Compound  Symmetry  Functional  Electron mass (along c) [m_e]  Electron mass (along a) [m_e]  Electron mass (along b) [m_e]
C3H4N2S  Pbca, orthorhombic  r2SCAN+rVV10  1.8  3.9  4.3